[r2SCAN ΔSCF on r2SCAN+rVV10 geometries] clean m-HfO2(001), surface Hf atom (bonded to 5 O and H, and to C of the adsorbate; 0.8 Å below the adsorbate-free surface's top heavy atom) beside intact adsorbed AlEt3, coverage 0.95 × 10¹⁴ cm⁻² (remark: its lab check passed, but had no case like this; the surface is metastable, as it has a lower form; at best metastable, as a reacted form is lower; less sure for a transition metal in a compound): EB(Hf 4f7/2) − EB(substrate Hf 4f7/2) = 0.07 eV, initial-state Hf 4f7/2 chemical shift referenced to the substrate signal = 0.09 eV, core-hole screening contribution to the Hf 4f7/2 BE shift relative to the substrate signal = -0.02 eV